DFT results

We ran DFT-r2SCAN on the (001) surface of CaLaAl3O7 (space group P21) (ending in O over LaAlO) and found that its calculated band gap at the surface is 3.98 eV.
When the (111) surface of HfRh (space group Pm-3m) (ending in half a plane of Hf over Rh) is calculated with DFT-r2SCAN, the surface formation energy is 1.84 J/m^2.